At the PBEsol level, Cs3Bi7Se12 (space group Cm) (+2% uniaxial strain along [100]) shows an electron effective mass m* of 0.21 m₀.

At the PBE level, Nb4CO3 (space group Pmmm) (remark: doubtful: the k-mesh, or the interpolation on it, may be too coarse) shows a DOS near EF (about ±0.2 eV) of 0.599 states/eV per atom.

At the PBEsol level, HfZrTi2O8 (space group Pmm2) shows an a-axis length of 3.457 Å, a lattice parameter b of 3.493 Å, a cell length c of 10.26 Å, a density ρ of 6.617 g/cc and an avg. NN distance rNN of 1.980 Å.

According to PET-OMat-S (machine-learned potential), Pd2Ag7Cu3Sn4 (space group Pm) (-3.6% uniaxial strain parallel to [001]) has a total energy per atom referenced to zero strain of 3.803 meV atom⁻¹ and an applied uniaxial stress (σ > 0 for tension) of -1.811 GPa.

According to PET-OMat-S (machine-learned potential), Ce3Sn (space group Pm-3m) has a min. optical phonon freq. at Γ (imag. as negative) of 80.91 1/cm.

According to LDA, InSbSe2Te (space group R3m) has a calculated smallest valence-to-conduction band gap at the same k-point of 0.963 eV.

According to PBE, zinc rhodium oxide (ZnRh2O4) (space group Fd-3m) (biaxially strained by +1% in the (001) plane) has a total energy per atom referenced to zero strain of 1.479 meV atom⁻¹ and a mean biaxial stress (tension positive) of 2.264 GPa.

According to PET-OMat-S (machine-learned potential), FeCoPtNi (space group Pmmm) has an E_form of -0.15 eV per atom.

According to PBE, CoAuC2Se2 (space group Pc) ((001) plane strained biaxially by -1.5%, remaining dimensions unchanged) has an avg. NN distance rNN of 1.989 Å, a minimum first-shell distance around C of 1.931 Å and a first-shell C bond distance (max.) of 2.202 Å.

At the SevenNet-l3i5+D3(BJ) (machine-learned potential) level, ordered Hf0.8Zr0.2Se2 (space group P-3m1) (biaxially strained by -2.4% in the (0001) plane) shows a volume of 23.8 Å³ per atom.

At the PBE level, BaAg2Se2 (space group I4/mmm) shows a density ρ of 6.647 g/cc, an avg. NN distance rNN of 2.928 Å, an a-axis length of 4.245 Å, a cell length c of 14.17 Å and an average distance from the Ag site to its 4 nearest neighbors of 2.795 Å.

At the PBEsol level, GeSnO4 (space group Cmmm) (-3% uniaxial strain along [010]) shows an a-axis length of 6.424 Å, a lattice parameter b of 6.365 Å, a cell length c of 3.092 Å, a density ρ of 6.706 g/cc, an avg. NN distance rNN of 1.917 Å and a minimum first-shell distance around Sn of 2.017 Å.